formation of neutral [Mo(OH)3(H2O)3] and H⁺ from the [Mo(OH)2(H2O)4]⁺ cation in water
functional: ωB97M-V/SMD//B3LYP-D4 with 12 explicit outer waters
remark: this method missed its lab check; the method's mean absolute error on like measurements is 1.6 log units
pK_a at 25 °C: 8.5
standard-state reaction Gibbs free energy (25 °C): 48.4 kJ/mol